crystal, system, functional, remark, absolute vacuum-level difference between the two surfaces [eV]
"substrate-free HfO₂ film with a thickness of 8 cation layers, cut parallel to the (110) plane of the polar Pca21 crystal", "polar axis c, with 3 HF taken up on each face per 36 Å² cell", r²SCAN on r²SCAN+rVV10 geometries, not checked against measurements; sensitive to the arrangement of H, 0.00
a free-standing (010) film of 2 cation layers cut from polar orthorhombic (Pca21) Hf0.5Zr0.5O2, "polar axis c, Hf and Zr in alternate planes, with 2 H2O taken up on each face per 27 Å² cell", LDA on r²SCAN+rVV10 geometries, not checked against measurements; sensitive to the arrangement of H, 0.00